Calculated properties

A surface W atom (bonded to 10 W, and to F of the adsorbate; level with the adsorbate-free surface's top heavy atom; one of 4 alike) beside reacted XeF2 (split into Xe (on W) and 2 × F (on W)) on bare (110)-oriented tungsten surface (adsorbed at an areal density of 0.88/nm²) was studied in r2SCAN+rVV10 (remark: other products may be lower), where its shortest W–W bond length equals 2.67 Å, its maximum W–W bond length equals 3.33 Å and its W–F bond length to the adsorbate equals 2.12 Å.